{"compound": "Ir₃RuSc₂Si₄", "space_group": "P4̄m2, no. 115", "method": "DFT (r2SCAN)", "shear modulus [GPa]": 41.4, "Young's modulus [GPa]": 116, "Poisson ratio": 0.40, "density [g/cm³]": 9.24, "hydrostatic bulk modulus [GPa]": 196, "universal anisotropy index": 0.58}